crystal	symmetry	system	functional	remark	result	observed
TaNbMo2	Pmmm, #47	neutral tantalum-on-molybdenum antisite defect (Ta_Mo) (next to 4 Mo and 4 Ta), 32-atom cell	r2SCAN	-	mean radial displacement of the defect's first coordination shell (positive outward) 0.034 Å; largest host-atom relaxation distance 0.052 Å	-
ScFe4P2	P42/mnm, #136	(100) slab, 10.2 Å film	HSE06	-	calculated energy band gap 0.0 eV	-
RaBr4	P-1	-	PBEsol	-	volume per atom 34 A^3/atom	-
Cd2Zn2S3Te	R3m	(11-20) surface, 10.1 Å film	WC	-	VBM depth below vacuum 5.3 eV	-
Pd8Au3	-	(100)-cut slab, about 8 Å thick ({510} on the underlying cubic axes), with Ni for the outermost Pd	HSEsol	doubtful	E_vac − E_F 4.9 eV	-
ScZrTi2P2	I4mm, #107	substitutional boron on the phosphorus site (B_P) (next to 4 Sc, 4 Ti and 1 Zr), 1 in 10	r2SCAN	-	unit cell dimension a 3.693 Å; c-axis lattice parameter 14.37 Å; mean dopant-site bond length (CN = 9) 2.597 Å; ΔV_atom/V_atom -1.106 %	-
Fr2ZnTe2	C2/c, #15	substitutional bismuth on the tellurium site (Bi_Te), 1 in 12	r2SCAN+D3(BJ)-ATM	-	substitution energy 2.2 eV	-
V2RhPt3	Pmm2, #25	-	r2SCAN	-	volume per atom 14 A^3/atom	-
YLu3S4Te2	C2, #5	-	r2SCAN	-	compression modulus 52 GPa	-
BaNiO3	P63mc, #186	substitutional germanium on the nickel site (Ge_Ni), 1 in 6	PBEsol	-	unit cell dimension a 5.607 Å; c-axis lattice parameter 4.815 Å; mean dopant-site bond length (CN = 6) 1.909 Å; ΔV_atom/V_atom 1.200 %	-
Zr3TiSb2As2	P3m1	Ta substituting for Zr (site 2 of 3), 1 in 12	PBEsol	-	density of states within about 0.4 eV of the Fermi energy 0.354 states/eV per atom	-
21R-SiC	R3m, #160	-	MS-B86bl	-	calculated largest eigenvalue gap in the neighborhood of the Fermi level 2.018 eV; calculated energy separation between the highest filled and lowest empty states 2.018 eV	band gap 2.86 eV (21R, exciton energy gap, at 4.2 or 6 K)